Computed values

Ga8As5N3 (I4/mmm); r²SCAN; DOS within ~0.4 eV of E_F 0.376 states/eV per atom
Rh3Cu7 (110) surface (#12), film thickness 14.1 Å; r²SCAN; nearest-neighbor distance averaged over all atoms 2.525 Å; film thickness (nucleus to nucleus) 13.14 Å; minimum distance between any two atoms 2.473 Å
PdSiS2Se (#12), Bi atom occupying a Se lattice site (Bi_{Se}), 1-in-6 replacement; HSE; theoretical HOMO-LUMO energy gap ΔE_HL 0.924 eV; total magnetic moment per cell 1 μ_B; largest atomic spin magnetic moment 0.175 μ_B
ordered FeIr2Ga0.5Al0.5 (#123), neutral Ga-on-Ir antisite defect (Ga_{Ir}), simulation box of 32 atoms; GGA-PBEsol; DOS within ~0.4 eV of E_F 0.823 states/eV per atom; spin polarization near the Fermi level -59.14 %; total magnetic moment per cell 31.57 μ_B; largest atomic spin magnetic moment 3.080 μ_B
Sr3Au2Ga4 (010) surface (#12), film thickness 9.0 Å; HSEsol; theoretical E_gap 0.0 eV
BaIr2GaSn (P4/nmm), (100) surface, 8.9 Å film; r²SCAN+SOC; vacuum work function 3.4 eV
PtNiZn3 (110) surface (#15), film thickness 8.2 Å; GGA-PBEsol; vacuum work function 4.6 eV
FeSi2 (P4/mmm), Sc substituting for Fe, 1 in 8; PBEsol+DMFT; max. long-lived d moment (PM state) 0.432 μ_B; highest instantaneous on-site magnetic moment of the d electrons 1.654 μ_B
BeZn2Se2Te (11-20) surface (#156), film thickness 9.9 Å; GGA-PBEsol; surface energy γ 0.4 J/m²
LaPbO2Cl (P21/m); HSE; minimum distance between any two atoms 2.309 Å
Ti3Mo (110) surface (#74), film thickness 9.0 Å; r²SCAN (remark: doubtful: it includes the strain energy of another functional's geometry); surface energy γ 2.0 J/m²
AcPtI, Br atom occupying an I lattice site (Br_{I}) in a sheet, Br doping level: 5.56%; HSE (remark: doubtful: differences from other cells or methods may come from unequal k-meshes, smearings or other settings); thickness between the outermost atoms 8.348 Å; relative variation of the area per atom -0.111 %
FeNi5W2 (I4/mmm); MACE-MPA-0 (machine-learned potential) (remark: doubtful: the cell and its end members may not have kept one structure); mixing enthalpy with respect to Pm-3m Fe3W and Pm-3m Ni3W -40.33 meV/atom
HfV2WN2 (P4mm), (110) surface, 4.3 Å film; MACE-MPA-0 (machine-learned potential); surface energy γ 1.7 J/m²
Nb2FeB2 (#127), Ni atom occupying a Fe lattice site (Ni_{Fe}), 1-in-6 replacement; MACE-MPA-0 (machine-learned potential); substitution energy -0.2 eV
CaScHf2N4 (#74); MS0; DOS within ~0.4 eV of E_F 0.157 states/eV per atom
Ta4W, (100) film, ~7 Å thick ({210} of the parent cubic lattice); GGA-PBEsol; vacuum work function 4.1 eV
In2S3 (indium sulphide) (#8), sheet, thickness of 2 layers; LDA (remark: doubtful); EA 5.4 eV
Pb3Sn2Se5 (11-20) surface (#166), film thickness 6.4 Å; MVS (remark: doubtful: the gap is so narrow that the bands may be crossed or inverted); theoretical E_gap 0.1 eV
AuNiSb (#216); r²SCAN; DOS within ~0.2 eV of E_F 0.514 states/eV per atom; mean Fermi velocity ⟨v_F⟩ 7.862 10⁵ m/s
Cu5Al4 (I4/mmm); HSE12; DOS within ~0.4 eV of E_F 0.216 states/eV per atom
Ti2TaNi2Al5 (100) surface (#127), film thickness 17.2 Å; BEEF-vdW; DOS within ~0.2 eV of E_F 0.605 states/eV per atom
Si (silicon), (311)-oriented surface, 13.1 Å thick hydrogen-passivated film; LDA; valence band maximum below the vacuum level 5.0 eV
Zr4CoGa (P4/mcc), (101) surface, 8.3 Å film; HSE12s; theoretical E_gap 0.0 eV
MgCo3Al2, (110) film, approximately 8 Å thick; GGA-PBEsol; vacuum work function 4.5 eV
Sr2ZnO2I2 (#12), S atom occupying an I lattice site (S_{I}), 1-in-12 replacement; GGA-PBEsol; total magnetic moment per cell 1 μ_B; largest atomic spin magnetic moment 0.413 μ_B
Ag5Cu4 (#139); MACE-MPA-0 (machine-learned potential); wavenumber of the lowest-lying optical phonon at the Brillouin zone centre (negative if imaginary) 44.69 cm⁻¹
Nb6CN2 (#162); r²SCAN+SOC; theoretical E_gap 0.0 eV
Fe3Co8NiPd (#8); r²SCAN; magnetic moment per atom 1.8 μB/atom
TiAuAl (110) surface (#107), film thickness 8.3 Å; MACE-MPA-0 (machine-learned potential); surface energy γ 1.3 J/m²
Gd3CuO6 (#2); GGA-PBEsol (remark: without LO-TO splitting); highest-frequency Γ mode without LO–TO splitting 625 cm⁻¹
Ti2Se3 (P21/m), (010) surface, 5.3 Å film; PET-OMat-S (machine-learned potential); surface energy γ 0.6 J/m²